crystal	space group	case	method	remark	result	measured
cubic copper (Cu)	Fm-3m	(110) surface, 3.8 Å film	revPBE	doubtful: it includes the strain energy of another functional's geometry	surface energy 1.4 J/m2	Cu (Fm-3m): mean surface energy 1.725 J/m² (crystal-vapour)
tetragonal Nb1 O4 Ti1	I-4m2	-	PBE	-	lattice constant a 3.925 Å; lattice constant c 9.791 Å	-
TiMo	C2/m	(110) surface, 3.9 Å film	LDA	-	mean distance to the nearest neighbour 2.397 Å; distance between the film's outermost nuclei 2.492 Å; shortest distance between two atoms 2.381 Å	-
hcp cobalt	-	-	PBE	-	density of states within about 0.2 eV of the Fermi level 0.881 states/eV per atom; spin polarisation near the Fermi level -66.08 %; largest spin moment on one atom 1.732 μB	ordered moment 1.72 μB (for Co, 0 K, neutron diffraction)
rhombohedral H4 Hf1 V1	R-3m	-	PBE	-	spin polarisation near the Fermi level 8.72 %	-
orthorhombic Al1 N3 Sc2	Immm	(001) surface, 4.6 Å film	LAK	-	work function 3.3 eV	-
VSi2	-	(0001) film, about 10 Å thick	LDA	-	calculated band gap 0.0 eV	-
tausonite (strontium titanium oxide)	-	Fe(Ti) defect, 1 in 8	PBEsol	doubtful: the run may have ended in a false, metastable or unconverged electronic or spin state	substitution energy 6.3 eV	-
MoSeTe	P63mc	sheet, 4 layers	PBE+D3(BJ)	-	mean distance to the nearest neighbour 2.598 Å; height between the outermost atoms 23.31 Å; mean spacing of the layers 6.604 Å	-
Na2MnCl4	Pbam	(010) surface, 18.1 Å film	PBE	-	electron affinity 3.4 eV	-
rhombohedral scandium aluminate (ScAlO3)	R3c	(11-20) surface, 10.1 Å film	PBEsol	-	ionization energy 6.7 eV	-
orthorhombic Al4 As1 P3	Amm2	Al(As)^0 defect, under -1% of biaxial strain in the (001) plane, 32-atom cell, from the pure elements	SevenNet-0 (machine-learned potential)	-	defect formation energy 2.5 eV	-